r2SCAN+rVV10 run on orthorhombic Ca3BiAs (Pmmn) finished: band gap pressure coefficient = -29.3 meV/GPa, calculated volumetric deformation potential of the energy gap = 1.19 eV, calculated volume deformation potential of the minimum direct band gap = 1.19 eV, bulk modulus of elasticity = 40.7 GPa
r2SCAN meta-GGA run on tetragonal SrMg3GeN4 (I41/a) finished: band gap pressure coefficient = 51.8 meV/GPa, calculated volumetric deformation potential of the energy gap = -6.26 eV, calculated volume deformation potential of the minimum direct band gap = -5.74 eV, bulk modulus of elasticity = 121 GPa